Calculated properties

Ni₆As₂P (P6̄, hexagonal) (+1.5% biaxial strain parallel to (0001)) was studied in LDA (remark: doubtful: the k-mesh, or the interpolation on it, may be too coarse), where its density of states N(E) averaged over approximately EF ± 0.2 eV equals 0.665 states/eV per atom.